PBE gives indium gallium oxide (InGaO3) (R3) a calculated minimum vertical band gap of 1.913 eV. When InGaO3 (β-Ga2O3 type, C2/m) is measured, the band gap is 3.3 eV (approximate).